Simulation summary

MnCrGa2 (space group Fm-3m) (+2.25% shear strain between [110] and [001]) was studied in BLYP, where its magnetic moment equals 1.04 μB per atom.

Bi2RuFeO6 (space group R3) (-0.8% uniaxial strain along [0001]) was studied in r2SCAN, where its magnetic moment equals 0.60 μB per atom.

VPtTe4 (space group P2/m) (+3% biaxial strain in the (100) plane, other dimensions held) was studied in PBE+D3(BJ), where its magnetic moment equals 0.28 μB per atom.

Within PBE+U, CuCoNiF6 (space group P42nm) is found to have a magnetic moment of 0.00 μB per atom.